Within PBEsol, the band of the bend of OH bonded to Ga (the lower in wavenumber of 2 such; one mode per cell) at the reacting site before the step O-H* + HfCl4 → O-HfCl3* + HCl on amorphous InGaZnO4 with 6.9 OH/nm² (1.2 nm² cell) (remark: not checked against measurements; one small patch, and a learned potential made the glass; rough, from few k-points) is found to have a sum of the two in-plane components of the infrared intensity per cell of 89 km/mol.